Simulation summary

Pb4SSeTe2 [Pmm2, No. 25] was studied in rev-vdW-DF2, where its calculated band gap equals 0.4 eV.
Within HSE06@PBE, the (11-20) surface of AlBNAs [R3m] (9.8 Å film) is found to have a calculated band gap of 1.4 eV.
The (100) surface of GaB2As3 [Imm2] (7.2 Å film) was studied in r2SCAN, where its calculated band gap equals 0.7 eV.
the MoZrHf2C4(010) surface [C2/m, No. 12] (4.9 Å film) was studied in PBE, where its calculated band gap equals 0.0 eV.